DFT results

Q: What does r²SCAN ΔSCF on r²SCAN+rVV10 geometries give for a surface Zn atom (bonded to 4 O; 1.3 Å below the adsorbate-free surface's top heavy atom; Zn-O 1.95 to 2.03 Å) beside the adsorbed product of the step OH* + AcOH → OAc* + H2O on (0001)-oriented wurtzite-phase ZnO, surface-hydroxylated to 5.6 bridging OH groups/nm² (coverage 0.92 per nm²) (remark: the slab has an unscreened polarization field; the product may have lower forms)?
A: The final-state (screening) part of the Zn 2p3/2 shift (relative to the substrate's own line) is 0.19 eV.

Task: estimate the RPBE + defect scattering theory result for the oxygen-vacancy pair (Oᵢ–V_Hf) in Hf₂Si (I4/mcm) (remark: not checked against measurements).
Answer: residual resistivity in the dilute limit (averaged over directions) 90.3 μΩ cm per at.%

Q: What does r²SCAN + harmonic transition-state theory give for migration of the carbon interstitial in Al₃Ni₂ (P3̄m1) (in the fastest direction, within the (001) plane) (remark: not checked against measurements)?
A: The log10 of the diffusivity in m²/s (800 °C) is -9.2 and the log10 of the diffusion prefactor D0 in m²/s (400 °C) is -6.9.

Task: estimate the r²SCAN result for a Zn atom (neighbours O at 1.93, 1.95, 1.95 and 2.06 Å; nearest metal Ga at 2.88 Å; 2.94 Å from the defect) at interstitial H (charge +1; as a hydroxyl; nearest metals Ga at 2.4 Å, Zn at 2.6 Å, Zn at 2.9 Å, Ga at 3.2 Å and Zn at 3.2 Å) in amorphous GaZnO_x (Ga/Zn = 1/1) (remark: not checked against measurements; a learned potential made the glass; includes a lasting rearrangement of the glass; without the cell's charged background, about 0.2 eV higher per unit of positive charge; with the core hole its sign may differ).
Answer: initial-state Zn 1s binding-energy shift (relative to its element's mean in the defect-free film) 0.20 eV and initial-state Zn 1s binding-energy shift (relative to the same atom without the defect) -0.43 eV

Task: estimate the r²SCAN result for a Ga atom (bonded to 4 O; 2.48 Å from the defect) at interstitial H (charge -1; as a hydroxyl; nearest metals Zn at 2.5 Å, Ga at 2.5 Å, Zn at 2.5 Å, Ga at 2.7 Å and Zn at 3.0 Å) in amorphous In-Ga-Zn-O (In:Ga:Zn = 1:3:6) (remark: such values missed their lab check; a learned potential made the glass; metals trap two of the electrons, and in HSE06 such forms are almost never as stable as charge +1; includes a lasting rearrangement of the glass).
Answer: quadrupole coupling C_Q of ⁷¹Ga 17.0 MHz and field-gradient asymmetry η 0.26

Task: estimate the r²SCAN+rVV10 result for the ligand transfer F* + SiCl(CH3)3 → Cl* + SiF(CH3)3, which hands Cl to a top Si atom (originally bonded to 3 O and 1 F) on amorphous SiO₂ with 4.1 F/nm² (1.45 nm² cell) (remark: this method missed its lab check on barriers; one patch of a glass that a learned potential made; the surface is metastable, as it has a lower form).
Answer: activation barrier (from the adsorbed state) 1.76 eV, transition-state energy (relative to the separated reactants) 1.35 eV, reverse barrier (from the adsorbed products) 1.39 eV and overall barrier (largest rise from any state to a later one, desorption included) 1.76 eV

Task: estimate the r²SCAN molecular dynamics result for the recoil ejection of N from the surface of bare cubic TaN(100) (kick 25° from the outward normal at a random open azimuth to the N atom, which has 5 N-Ta bonds to the surface and is outermost, 0.77 nm² cell at 0 K, one trajectory after a recoil of 10.02 eV).
Answer: force pulling the N back (at 5.43 fs) 2.04 eV/Å, force pulling the N back (at 10.38 fs) 3.84 eV/Å, force pulling the N back (at 15.91 fs) 4.51 eV/Å, force pulling the N back (at 23.6 fs) 3.17 eV/Å, force pulling the N back (at 35.5 fs) 1.47 eV/Å and force pulling the N back (at 50.67 fs) 0.71 eV/Å

Task: estimate the HSE result for interstitial O near the interface of amorphous SiO2 on amorphous InGaZnO4 (1.8 Å into the amorphous SiO2 from interface 1, bonded to 2 Si at charge +2, bonded to 2 Si at charge -2) (remark: one site in one model; a metastable level; this method missed its lab check; includes rebonding).
Answer: vertical level above valence band of amorphous InGaZnO4 (charge -1 to -2) 3.61 eV, relaxation energy after the vertical transition (charge -1 to -2) 1.42 eV, vertical level above valence band of amorphous InGaZnO4 (charge -2 to -1) 0.72 eV, relaxation energy after the vertical transition (charge -2 to -1) 1.47 eV and mass-weighted displacement ΔQ between the charge states (-1/-2) 10.1 amu^½ Å

Q: What does HISS give for a Si vacancy near the Al₂O₃/4H-SiC(0001) interface (5.9 Å into the 4H-SiC from interface 1, the Si face, (0001), of 4H-SiC against Al2O3, at a site bonded to 4 C, Fermi level at the VBM of 4H-SiC, against Si) (remark: one site in one model; not checked against measurements)?
A: The formation energy (charge -1) is 10.04 eV, the formation energy (charge -2) is 12.86 eV, the formation energy (charge -3) is 15.98 eV and the formation energy (charge -4) is 19.61 eV.

Q: What does r²SCAN give for migration of the nitrogen interstitial in CW (P6̄m2) (at rest N takes a site of C and pushes that atom out) (remark: not checked against measurements; a lower path may have been missed)?
A: The migration barrier for diffusion in three dimensions (without zero-point energy) is 2.54 eV and the migration barrier for diffusion in three dimensions (with zero-point energy) is 2.46 eV.

Q: What does optB88-vdW//rev-vdW-DF2 give for Ti₅Si₃(0001), Si/Ti-terminated: cyclo[CH₂CH₂CH₂CH₂CH₂]* → cyclo[CH₂CH₂CH₂CH₂CH]* + H* (remark: not checked against measurements; the program warned about an electronic state)?
A: The reaction energy (each species adsorbed separately) is -1.93 eV.

Q: What does r²SCAN+rVV10 give for a surface O atom (bonded to H and 2 Hf; donating an H bond to O; 0.3 Å below the adsorbate-free surface's top heavy atom) beside reacted HBr (split into Br (on Hf) and H (on O)) on OH-terminated m-HfO₂(001) (7.6 bridging OH nm⁻²) (coverage 0.95 per nm²) (remark: other products may be lower)?
A: The bond length O-H is 1.00 Å, the shortest bond length O-Hf is 2.10 Å, the longest bond length O-Hf is 2.12 Å and the hydrogen-bond length from H to its acceptor (donated to O) is 1.70 Å.

Q: What does r²SCAN give for a Zn atom (bonded to 4 O; 2.40 Å from the defect) at interstitial H (charge -1; as a hydroxyl; nearest metals Zn at 2.2 Å, Zn at 2.4 Å, Zn at 2.5 Å, Zn at 2.5 Å and Zn at 2.6 Å) in amorphous In-Zn oxide (In:Zn = 1:2) (remark: such values missed their lab check; a learned potential made the glass; it may ionize in a larger cell; metals trap two of the electrons, and in HSE06 such forms are almost never as stable as charge +1; includes a lasting rearrangement of the glass)?
A: The quadrupole coupling C_Q of ⁶⁷Zn is 24.4 MHz and the field-gradient asymmetry η is 0.52.

Q: What does r²SCAN+rVV10 give for one Mn adatom on the Rh(111) surface biaxially compressed by 3% (remark: not checked against measurements; the slab's magnetism may be an artefact)?
A: The hopping diffusion barrier in the easiest direction is 0.095 eV.

Q: What does HSE give for B on Al's site next to Li on Al's site in wurtzite AlN (P63mc) (charge -1, spin 1/2, about C1 symmetry, nucleus: B with 4 N at 1.60 to 1.67 Å, part of the defect, 1.6 Å from the atom with the most spin)?
A: The quadrupole coupling eQVzz/h of ¹¹B is 0.33 MHz, the field-gradient asymmetry η is 0.41, the net spin on the atom (in its Voronoi cell) is -0.013 electrons, the net s spin on the atom (in its PAW sphere) is -0.005 electrons and the net p spin on the atom (in its PAW sphere) is -0.015 electrons.

Task: estimate the ωB97X-D3(BJ) result for the BBr(CH₂CH₃)₂ + Zn(C₂H₅)₂ → B(CH₂CH₃)₃ + Zn(C₂H₅)Br TS (ligand exchange, gas phase) (singlet path).
Answer: B-Br distance (breaking bond) 2.02 Å, B-Br Mayer bond order (breaking bond) 1.01, Zn-C distance (breaking bond) 2.01 Å, Zn-C Mayer bond order (breaking bond) 0.82, B-C distance (forming bond) 2.45 Å and B-C Mayer bond order (forming bond) 0.20

Task: estimate the rev-vdW-DF2 result for the reaction Al(Me-amd)(CH3)2* → Al(Me-amd)(CH3)* + CH3* on Al-terminated θ-CuAl2(001) (Me-amd: N,N'-dimethylacetamidinate) (remark: this method missed its lab check; the barrier may be far too high, as the top wasn't joined to the reactant; no saddle, as the path falls straight to the products).
Answer: energy of the proposed path's top above the adsorbed reactant 0.57 eV and energy of the proposed path's top relative to the gas-phase reactant -1.20 eV

Q: What does r²SCAN+rVV10 give for a Cl atom (in Cl3Si; bonded to Si, and to Zr of the surface; Cl-Si 2.26 Å, Cl-surface Zr 2.66 Å) of the adsorbed product of the step SiCl3* → SiCl2* + Cl* (earlier: Si2Cl6 dissociates at its bond to SiCl3; SiCl3 = trichlorosilyl) on clean monoclinic ZrO₂(1̄11) slab (coverage 0.75 per nm²) (remark: the product may have lower forms)?
A: The height above the adsorbate-free surface's top heavy atom is 1.3 Å.

Task: estimate the DD-PBE0 + transition-state theory with r²SCAN prefactors result for an O vacancy holding one H in amorphous Sn-Zn oxide (Sn:Zn = 2:1) (mean over sites) (remark: a learned potential made the glass; not checked against measurements).
Answer: log10 of the lowest-barrier hop's rate per second (charge +1, H moves among the metals, at 100 °C) -13.2, log10 of the lowest-barrier hop's rate per second (charge +1, H moves among the metals, at 250 °C) -5.8 and log10 of the lowest-barrier hop's rate per second (charge +1, H moves among the metals, at 400 °C) -1.7

Q: What does HSE06 on r²SCAN+rVV10 geometries give for bilayer WSi₂N₄ in the parallel AbBcBbA BcCaCcB configuration (at +2% biaxial strain, sites lettered from the bottom, anions in capitals) (remark: not checked against measurements)?
A: The mean electrostatic potential at the upper layer's atoms minus the lower's is 156.3 mV.

Task: estimate the optB88-vdW on rev-vdW-DF2 geometries result for an ordered monolayer of the amine C10H6F17N (R-NH2 → RNH2*, R = 1H,1H,2H,2H-perfluorodecyl) on (110) face of bare copper (3.72 molecules per nm², 2 per cell) (remark: this kind of calculation missed its lab check; such changes were mostly too negative; noisy by about 0.05 eV; a thicker slab binds a little more weakly).
Answer: change in work function on coating -1.12 eV

Q: What does transition-state theory with Eckart tunneling on PW6B95-D3(BJ)//ωB97X-D3(BJ) give for the gas-phase protolysis MoH2Cp2 + HBr → MoHCp2Br + H2 (remark: the same calculation in ωB97M-V missed its lab check on rates)?
A: The log10 of the rate constant in cm³ molecule⁻¹ s⁻¹ (100 °C, high-pressure limit) is -23.3, the log10 of the rate constant in cm³ molecule⁻¹ s⁻¹ (200 °C, high-pressure limit) is -21.0, the log10 of the rate constant in cm³ molecule⁻¹ s⁻¹ (300 °C, high-pressure limit) is -19.6 and the log10 of the rate constant in cm³ molecule⁻¹ s⁻¹ (400 °C, high-pressure limit) is -18.5.

Q: What does transition-state theory on r²SCAN+rVV10 give for one N2 molecule in amorphous-phase Zr₂Al₂O₇ (at one cell's bottleneck, in a ring of 3 Al, 2 Zr and 5 O atoms, centred 1.45 Å from the nearest atom of the undisturbed glass, closest contact N to O 2.20 Å) (remark: not checked against measurements; a learned potential made the glass; bonds of the glass change; for the intact gas, which may also react with the glass; a lower path may be missing; uncertain by an order of magnitude or more; a real film may be far more permeable)?
A: The log10 of the permeability in mol/(m s Pa) (that cell's, dilute gas, 25 °C) is -100.9, the log10 of the permeability in mol/(m s Pa) (that cell's, dilute gas, 200 °C) is -69.4 and the log10 of the permeability in mol/(m s Pa) (that cell's, dilute gas, 400 °C) is -53.5.

Q: What does RPBE-D3//r²SCAN+rVV10 give for ClF3 adsorbed on bare β-Si3N4(0001) (coverage 0.67 per nm², reacted: split into Cl (on N) and 3 × F (on Si), 3 Cl-F bonds opened) (remark: not checked against measurements; the surface is metastable, as it has a lower form)?
A: The reactive adsorption energy from the gas (negative if exothermic) is -11.45 eV.

Task: estimate the r²SCAN result for an ordered alloy with Pd on 1 of 16 Ru sites in Ru (P6₃/mmc) (neutral Ru15Pd cell of symmetry P-6m2, in tension along [0001], other stresses relaxed) (remark: run without spin, though a magnetic state lies lower at the highest stress).
Answer: volume change (at 1% tensile strain) 0.5 %, volume change (at 2.5% tensile strain) 1.4 %, volume change (at 5% tensile strain) 3.0 %, volume change (at 7.5% tensile strain) 4.5 %, volume change (at 8.8% tensile strain) 5.3 % and volume change (at 10% tensile strain) 6.0 %

Q: What does optB88-vdW//rev-vdW-DF2 give for Al(C2H5)3 adsorbed on Al/Cu-terminated η2-CuAl(001) (axes b < c < a) (remark: the same calculation in rev-vdW-DF2 missed its lab check on binding energies; some starts fell apart, so it may be short-lived)?
A: The harmonic free energy of adsorption at 10 Pa (200 °C) is -0.11 eV, the harmonic free energy of adsorption at 10 Pa (300 °C) is 0.18 eV and the harmonic free energy of adsorption at 10 Pa (400 °C) is 0.47 eV.

Task: estimate the HISS + one-dimensional multiphonon theory with HSE06 coupling result for the hydrogen-oxygen pair (Hᵢ–Oᵢ) in beta-Ga₂O₃ (net spin 1 μB at charge 0 and 0 μB at charge -1, in a metastable form at charge -1) (remark: one charge is never the lowest (negative U); depends on where the coupling is taken; such values missed their lab check badly, and real capture can be far faster).
Answer: direct multiphonon capture cross-section at 300 K (electron capture at charge 0) 3.9e-16 cm²

Q: What does LDA on PBEsol geometries give for randomly placed Ni atoms on Co sites in CoSi2 (Fm-3m) (5.8 per 100 lattice sites, or 17% of the Co sites)?
A: The density of states at the Fermi level is 0.28 states/(eV atom).

Task: estimate the RPBE on r²SCAN geometries result for vacancy-assisted platinum migration in RhSi (Pnma) (on Rh's site, paired with a vacancy of Rh, axes b < a < c) (remark: not checked against measurements).
Answer: solute-vacancy binding energy (positive if they attract) 0.18 eV

Task: estimate the detailed balance with unit sticking on optB88-vdW//rev-vdW-DF2 result for Ni(PF₃)₄ adsorbate on NiAl(100), Al-terminated (remark: the same calculation in rev-vdW-DF2 missed its lab check on binding energies; some starts fell apart, so it may be short-lived).
Answer: log10 of the desorption rate constant in s⁻¹ (200 °C) 11.2, log10 of the desorption rate constant in s⁻¹ (300 °C) 12.1 and log10 of the desorption rate constant in s⁻¹ (400 °C) 12.7

Q: What does PBE0-D3(BJ)/SMD//B3LYP-D4 give for the conversion of HF and Si(OH)₃(SiF₃) to SiHF₃ and SiF(OH)₃ in an aqueous medium (undissociated molecules at 1 mol/L in pure water, no explicit solvent) (remark: checked against only a few measurements; the continuum hydrates HF too weakly)?
A: The Gibbs energy of reaction at 25 °C is -153.5 kJ/mol.

Q: What does optB86b-vdW on r²SCAN geometries give for dissolved Ag in Si₂Ti (Cmcm) (rich limits set by the pure elements or spontaneous vacancies, ignoring other compounds) (remark: the same calculation in r2SCAN missed its lab check)?
A: The equilibrium activation energy of diffusion by Si vacancies, from its most stable site (Ti-rich) is 0.84 eV and the equilibrium activation energy of diffusion by Si vacancies, from its most stable site (Si-rich) is 1.69 eV.